HSE06 run on ZrAu2Zn [P4/mmm, #123] (remark: doubtful: it includes the strain energy of another functional's geometry) finished: formation enthalpy = -0.42 eV per atom
MACE-MPA-0 (machine-learned potential) run on Sc2SbSe [P4/mmm, #123] finished: formation enthalpy = -1.25 eV per atom
LDA run on Y2O2ClBr [P4mm, #99] (remark: doubtful: it includes the strain energy of another functional's geometry) finished: formation enthalpy = -3.39 eV per atom
r2SCAN+D4 run on LaAgO [P4/nmm, #129] finished: formation enthalpy = -2.14 eV per atom